DFT results

MoSe2Te2W (P-6m2), neutral Te-on-Se antisite (Te_Se), 24 atoms/cell / HSE03 / computed largest spacing between adjacent energy levels near the Fermi level: 0.637 eV / computed HOMO-LUMO gap: 0.637 eV
Bi3Pt4Sb5 (R3) / DFT (PBE) / computed electronic band gap: 0.00 eV
NiW (P4/mmm) / r2SCAN meta-GGA / computed electronic band gap: 0.00 eV
AuPd (P4/nmm), (110) face, 4.0 Å thick film / DFT (PBE) / electronic density of states near the Fermi level (within about 0.2 eV): 1.263 states/eV per atom